With RPBE, we obtain for interstitial C solute at the symmetric tilt grain boundary of θ-CuAl2 with boundary plane (101) and tilt axis [010] (solute concentration at the boundary of 1 atom/0.92 nm²) (remark: not checked against measurements; a lower structure of the clean boundary exists) an E_seg at the most stable site, relative to a bulk CuAl2 interstitial site (negative = bound) of -0.62 eV.
Calculations on a free-standing (100) film of 6 cation layers cut from cubic (fluorite, Fm-3m) CeO2 (with 1 H2O taken up on each face per 29 Å² cell) with HSE06 on r2SCAN+rVV10 geometries (remark: not checked against measurements) yield an energy relative to the bulk cubic (fluorite, Fm-3m) phase and free H2O at 0 K of 229.6 meV per cation.
With DFT (r2SCAN), we obtain for Cu (space group Fm-3m, #225) (sheared along [11-2] on (111) with all other stress components relaxed to a constant 2 GPa hydrostatic tension, stress and strain in excess of their hydrostatic values) a relative change in shear-plane spacing at 1.4% shear strain of 0.0 %, a relative change in shear-plane spacing at 3.5% shear strain of 0.1 %, a relative change in shear-plane spacing at 7% shear strain of 0.1 %, a relative change in shear-plane spacing at 10.5% shear strain of 0.2 %, a relative change in shear-plane spacing at 11.4% shear strain of 0.3 % and a relative change in shear-plane spacing at 12.2% shear strain of 0.3 %.
With r2SCAN on r2SCAN+rVV10 geometries, we obtain for a polar o-phase (Pca21) HfO2 (001) film with 6 layers of metal ions and vacuum on both sides (P along [001], 1×2 supercell, 2 each of OH⁻ on the (+) polar surface and H⁺ on the (−) polar surface, Hf-site doping with 1 Ca plus 1 O vacancy per 52 Å² supercell, Ca in cation layer 1 counted from the (+) surface) (remark: the same calculation in r2SCAN+rVV10 missed its lab check) a segregation energy from the film's middle (negative if favorable) of -0.448 eV per Ca.
With r2SCAN+rVV10, we obtain for the reaction OH* + CF3COOH → O2CCF3* + H2O (surface group's replacement) on OH-terminated anatase TiO2(001) with 4.7 terminal OH groups per nm² (1.28 nm² supercell) a d(Ti-O) of the new bond, product of 2.07 angstrom.
Calculations on NH3 adsorbed on Cl-terminated Si(111), with one Cl on each top Si atom (adsorbed without dissociation, 0.87/nm²) with RPBE-D3//r2SCAN+rVV10 (remark: not checked against measurements) yield a ΔE_ads (negative means binding) of -0.13 eV.
Calculations on the Ti interstitial in wurtzite GaN (space group P63mc, #186) (charge +2, spin 1, about C3v symmetry, nucleus: Ti with 6 N at 2.12 to 2.34 Å and 6 Ga at 2.34 to 2.65 Å, part of the defect and with the most spin) with r2SCAN on HSE06 geometries (remark: transition-metal guests' couplings missed their lab check; much of the isotropic part may be the PAW potential's error; the orbital term is left out, and may be large; in a test radical the isotropic part was over 25% off the all-electron value) yield an A_iso(⁴⁷Ti) of 13.6 MHz.
With optB88-vdW//rev-vdW-DF2, we obtain for AlClF2* -> AlClF* + F* on γ-TiAl(110) with Al termination (remark: this method puts whole depositions too far uphill) an energy change of the surface reaction, each species adsorbed on its own of 0.48 eV.
Calculations on HfO2:Al,F (P21/c monoclinic) with 12.5% cation-site Al and 6.25% anion-site F (zero stress, one Hf28Al4O60F4 special quasirandom structure (SQS)) with HSE06 on r2SCAN+rVV10 geometries (remark: not checked against measurements; a more distorted form of the stress-free polar phase is lower) yield a ΔE relative to the polar Pca2_1 phase of -79.9 meV per formula unit.
With ωB97M-V/SMD//B3LYP-D4 with no outer waters, we obtain for the aqueous conversion of [In(C2H4N4)(H2O)5]³⁺ (octahedral, singlet, ligand bound by 1 ring N, protonated at ring N) to [In(C2H4N4)(H2O)6]³⁺ (pentagonal bipyramidal, singlet, ligand bound by 1 ring N, protonated at ring N) (balanced by liquid water; ligand, in any protonation state: 3-amino-1,2,4-triazole) (remark: not checked against measurements) a standard Gibbs free energy change at 25 °C of 18.9 kJ/mol.
Calculations on the Ge(OH) + H⁻ channel of DEA to gaseous GeH(OH) with PBE0-D3(BJ)//ωB97X-D3(BJ) (remark: not checked against measurements) yield a thermochemical threshold at 0 K of 2.17 eV.
Calculations on a C atom occupying an O lattice site in α-Al2O3 (space group R-3c, #167) (charge -1, spin 1/2, about C2 symmetry, nucleus: O with 4 Al at 1.86 to 1.94 Å, 2.9 Å from the atom with the most spin, mean of 2 alike) with r2SCAN on HSE06 geometries yield a ¹⁷O quadrupole coupling constant of 2.12 MHz and a ∫(ρ↑ − ρ↓) dV over the atom's Voronoi cell of 0.017 electrons.
Calculations on the reaction Ir(cyclo[CH2CHCHCHCHCH])(EtCp)* → Ir(EtCp)* + cyclo[CH2CHCHCHCHCH]* on Ir(111) with r2SCAN+rVV10//rev-vdW-DF2 (remark: this method puts whole depositions too far uphill) yield an energy change of the surface reaction, each species adsorbed on its own of -1.00 eV.
Calculations on an isolated slab with 2 metal-atom layers built from bulk P42/nmc HfO2 in the (001) orientation (Miller indices referred to a 3.6 × 3.6 × 5.2 Å cell, clean surface, symmetry-constrained) with r2SCAN+rVV10 (remark: not checked against measurements; keeps its phase only while its symmetry is held) yield a separation of cation layers 1 and 2 (layer 1 outermost, mean of the two faces) of 2.645 angstrom.
With PBEsol + a wind-force scattering model, we obtain for the jump of one solute Ta atom into a neighboring Au vacancy in Au (space group Fm-3m) (2.92 Å jump with fractional vector 0, 0.5, 0.5) (remark: the same calculation in r2SCAN missed its lab check; may depend on the cell's size) a K (= Z*w·ρ, j ∥ jump direction, negative along the electron flow) of -617 μΩ-cm.
With r2SCAN molecular dynamics, we obtain for the recoil ejection of Cl from the surface of pristine Ru(0001) after an uptake of 7.9 Cl atoms nm⁻² (outward normal impulse on an outermost chlorine atom bound to the surface via 3 ruthenium neighbors, recoil energy 3.513 eV, one trajectory in a 0.76 nm² simulation cell at 0 K) a normal kinetic energy of the Cl atom at 13.79 fs of 2.74 eV, a normal kinetic energy of the Cl atom at 26.2 fs of 1.97 eV, a normal kinetic energy of the Cl atom at 44.26 fs of 1.26 eV, a normal kinetic energy of the Cl atom at 66.78 fs of 0.81 eV and a normal kinetic energy of the Cl atom at 88.73 fs of 0.63 eV.
With ωB97X-D3(BJ), we obtain for gaseous GaMe2(StBu)⁻ (doublet, anion of: (tert-butanethiolato)dimethylgallium) a center-to-ligand Ga-C separation of 2.033 angstrom, a Ga–S separation of 2.346 angstrom, a ∠C–Ga–C of 111 deg, a smallest C–Ga–S bond angle of 102 deg and a largest ∠C–Ga–S of 110 deg.
Calculations on polar orthorhombic (Pca21) ZrO2 with Y on 6.25% of the cation sites and compensating vacancies on 1.56% of the O sites (clamped to the polar phase's (001) plane at 0% biaxial strain, in its own lowest orientation, one quasi-random Zr30Y2O63 cell) with r2SCAN+rVV10 (remark: not checked against measurements) yield a relative energy with respect to the ferroelectric Pca2_1 film of 0.0 meV per formula unit.
Calculations on the etch step (*O)SiF3 + HF(g) + H2O(g) → *OH + H2O(g) + SiF4(g) (HF breaking the last Si-O back bond, with H2O as the proton's relay; once the site has reacted with 2 HF) on amorphous SiO2 with 4.1 OH per nm² (at a site where one Si atom starts bonded to F at 1.56, F at 1.57, F at 1.57, O at 1.60 Å, 1.45 nm² cell) with HSE06-D3(BJ)//r2SCAN+rVV10 (remark: not checked against measurements; one patch of a glass that a learned potential made; one site of one small amorphous model; the surface is metastable, as it has a lower form) yield a pre-reaction coadsorption energy of both molecules, negative when bound of -1.09 eV, a ΔE_rxn (separated reactants → separated products) of -0.16 eV, an energy of the adsorbed product state with respect to the separated reactants of -0.76 eV and a ΔE_des for both gaseous products of 0.60 eV.
With r2SCAN+rVV10, we obtain for polar orthorhombic (Pca21) ZrO2 with In on 6.25% of the cation sites and compensating vacancies on 1.56% of the O sites ((111) film at +2% biaxial strain, one quasi-random Zr30In2O63 cell) an In effective coordination number of 5.9, a mean interatomic distance from In to its bonded neighbors of 2.185 angstrom, a Zr effective coordination number of 6.5, a mean interatomic distance from Zr to its bonded neighbors of 2.151 angstrom, an O effective coordination number of 3.3 and a mean interatomic distance from O to its bonded neighbors of 2.153 angstrom.
Calculations on a W atom occupying a Hf lattice site in ordered Hf0.5Zr0.5O2 (space group Pc, #7) (total magnetization (μB): 2 for q = -2, 1 for q = -3) with HISS (remark: one charge is never the lowest (negative U); such values missed their lab check) yield a Franck–Condon relaxation energy in charge state -2 after a vertical transition from charge state -3 of 1.44 eV, a SHR in charge state -2, from the geometry of charge state -3 of 61, an effective mode energy in charge state -2, one-dimensional -2/-3 configuration coordinate of 20 meV and an effective mode energy in charge state -3, one-dimensional -2/-3 configuration coordinate of 18 meV.
With DFT (r2SCAN), we obtain for polar orthorhombic (Pca21) HfO2 with Al on 6.25% of the cation sites and compensating vacancies on 1.56% of the O sites ((111) film at +1% biaxial strain, one quasi-random Hf30Al2O63 cell, single domain, axis 1 the long one and 3 along the polarization as counted from fluorite) (remark: not checked against measurements) an e33 piezoelectric coefficient of -1.35 C m⁻², an e31 piezoelectric coefficient of -2.67 C m⁻², an e32 piezoelectric coefficient of -1.71 C m⁻², an e15 piezoelectric coefficient of -0.53 C m⁻² and an e24 piezoelectric coefficient of 0.76 C m⁻².
With r2SCAN+rVV10, we obtain for the reaction Si-N + NH3 → Si-NH2 + H-N of one molecule with one Si-N bond in hydrogenated silicon-rich silicon nitride (SRN, a-SiN:H, H atomic fraction 13%) represented by Si52N56H16 (at one 1.71 Å bond picked as typical, with the attacked Si bonded to 1 H and 3 N, and the leaving N to 3 Si at angles of 115° and 118° to the bond, in the product) (remark: the glass is a bond-switching model; other bonds change too; the attacked bond doesn't fully break) a q_Bader(attacked Si) of 3.02 e, a Bader charge on the leaving N atom of -1.99 e, a q_Bader(N of the molecule) of -1.69 e and a net Bader charge on the transferring H of 0.42 e.
Calculations on an O atom (bonded to 3 Ga; 3.24 Å from the defect) at interstitial H (charge +1; as a hydroxyl; nearest metals Ga at 2.4 Å, Ga at 2.4 Å, Ga at 2.7 Å, Ga at 2.7 Å and Ga at 2.7 Å) in am-Ga2O3 with DFT (r2SCAN) (remark: such values missed their lab check; a learned potential made the glass) yield a NQCC C_Q for ¹⁷O of 4.65 MHz and an asymmetry parameter of the nuclear quadrupole interaction of 0.17.
With HSE06 on r2SCAN geometries, we obtain for a Ga atom (bonded to 4 O; 3.91 Å from the defect) at an O vacancy (charge 0; the missing O was bonded to 4 In; nearest metals In at 1.8 Å, In at 2.2 Å, In at 2.3 Å, In at 2.4 Å and Ga at 3.6 Å) in amorphous In-Ga mixed oxide with a molar In-to-Ga ratio of 3:1 (remark: such values missed their lab check; a learned potential made the glass) a ⁷¹Ga quadrupolar coupling constant C_Q of 18.8 MHz.
Calculations on a Zn atom (neighbours O at 1.96, 2.02, 2.02 and 2.20 Å; nearest metal Zn at 2.81 Å; 2.32 Å from the defect) at an O vacancy (charge +1; the missing O was bonded to 2 In and 2 Zn; nearest metals In at 1.8 Å, Zn at 2.3 Å, Zn at 2.6 Å, In at 2.6 Å and Zn at 3.3 Å) in amorphous In-Zn mixed oxide with a molar In-to-Zn ratio of 2:1 with LAK on r2SCAN geometries (remark: a learned potential made the glass; it may ionize in a larger cell; this form is never the stable one in HSE06) yield a s-orbital spin population in the atom's PAW sphere of 0.000 electrons, a p component of the local spin magnetization in the PAW sphere of 0.017 electrons and a d spin density integrated over the atom's PAW sphere of 0.026 electrons.
Calculations on one Sn atom on free-standing monolayer h-BN with a divacancy (at the transition state for passing through) with r2SCAN+rVV10 yield a distortion energy of the sheet of 2.71 eV.
With PBEsol on HSE06 geometries, we obtain for a native O interstitial paired with Ga on the Zn site in InGaZnO4 (space group P2/m, #10) (Ga and Zn ordered in rows, charge 0, spin 1/2, about C1 symmetry, nucleus: Ga with 5 O at 1.88 to 1.92 Å, part of the defect, 1.88 Å from the atom with the most spin) (remark: this charge is never the stable one) a nuclear quadrupole coupling constant (NQCC) of gallium-69 of 23.1 MHz and a ∫(ρ↑ − ρ↓) dV over the atom's Voronoi cell of -0.004 electrons.
Calculations on a Hf atom (bonded to 7 O at 2.07 to 2.37 Å; 5.5 Å into the amorphous HfO2 from the electrode's outer plane) in a stack of Pt(111)/a-HfO2/Pt(111) with r2SCAN ΔSCF (remark: atoms' shifts narrowly missed their lab check; one small model of the interface; the stack has a lower, rebuilt form; the shift's zero is unsure by a few tenths of an eV; the frozen core made Hf's shifts 21% too large in test molecules) yield a Hf 4f peak shift toward higher binding energy from the average position in a-HfO2 at 3 to 5.5 Å from the metal surface of 0.21 eV.
With a collision-limit estimate on ωB97M(2)//PBE0-D3(BJ), we obtain for the gas-phase reaction Sn(dmamp)2 → Sn(dmamp) + dmamp (dmamp: 1-dimethylamino-2-methyl-2-propoxo) (remark: not checked against measurements) a log10 of the upper limit to the high-pressure-limit rate constant (s⁻¹) at 200 °C of -22.7, a log10 of the upper limit to the high-pressure-limit rate constant (s⁻¹) at 300 °C of -14.9 and a log10 of the upper limit to the high-pressure-limit rate constant (s⁻¹) at 400 °C of -9.4.
Calculations on TiO2:Si (rutile, 1 Si_Ti in 8 f.u.) (single-domain (110)-oriented film, pseudomorphic on IrO2, Cm symmetry, axes of the ideal rutile cell with a ≤ b, at 0 K and constant strain) with r2SCAN+rVV10 with PBEsol's Born charges and ε∞ (remark: this method missed its lab check; for one orientation of the dopants; the cell is polar, so this may be a frozen ferroelectric's response; undoped rutile TiO2 comes out much too soft) yield an effective dielectric constant perpendicular to the film plane over a ±1 MV/cm field range of 61.8, an induced OOP polarization at 1 MV/cm (dielectrically stiffer sense) of 5.36 μC cm⁻² and a stored energy density at an out-of-plane field of 1 MV/cm in the stiffer direction of 2.65 J/cm³.
With r2SCAN-D4//ωB97X-D3(BJ), we obtain for the gas-phase ion-pair formation e⁻ + Ga(NEtMe)3 → Ga(NEtMe)2⁻ + NEtMe⁺ (rearranged) + e⁻ (remark: not checked against measurements) a thermochemical threshold at 0 K of 6.59 eV.